{"formula": "Zn2CdCaBr8", "sg": "P-1, triclinic", "xc": "PBE+D3(BJ)", "energy of mixing from CdZnBr4 and CaZnBr4 in the C2/m structure [meV/atom]": 1.422}